First-principles data

## migration of Ti atoms along the symmetric Σ7 [$\bar{1}$11] tilt grain boundary on the (321) plane in fcc Ir
r2SCAN results
remark: this method missed its lab check
segregation energy from the energetically most favorable site in bulk iridium (negative if exothermic): -0.03 eV